Task: estimate the optB88-vdW//rev-vdW-DF2 result for the reaction 1/2 [RhCl(PF3)2]2(g) + 1/2 H2O(g) → Rh(s) + 2 PF3(g) + 1/4 O2(g) + HCl(g) (remark: this method missed its lab check, putting depositions too far uphill).
Answer: reaction free energy at 300 °C with each gas at 1 bar 0.06 eV

Task: estimate the RPBE//rev-vdW-DF2 result for the overall MoSi2(s) deposition reaction from Mo(PF3)6(g), Si2Cl6(g) and 3 H2(g), releasing 6 PF3(g) and 6 HCl(g) (remark: this method missed its lab check, putting depositions too far uphill).
Answer: reaction free energy at 200 °C with each gas at 1 bar -1.40 eV, reaction free energy at 300 °C with each gas at 1 bar -2.53 eV and reaction free energy at 400 °C with each gas at 1 bar -3.63 eV

Task: estimate the optB88-vdW//rev-vdW-DF2 result for the reaction Ni(PF3)4(g) + 1/2 [AlI3]2(g) + 3/2 H2(g) → NiAl(s) + 4 PF3(g) + 3 HI(g) (remark: this method missed its lab check, putting depositions too far uphill).
Answer: reaction free energy at 300 °C with each gas at 1 bar 0.04 eV and reaction free energy at 400 °C with each gas at 1 bar -0.58 eV

Task: estimate the r2SCAN+rVV10//rev-vdW-DF2 result for Mo(s) formation from Mo(C6H6)2(g) and 6 CH3CH2OH(g) with 6 CH3CHO(g) and 6 C2H4(g) as by-products (remark: this method missed its lab check, putting depositions too far uphill).
Answer: reaction free energy at 300 °C with each gas at 1 bar -0.22 eV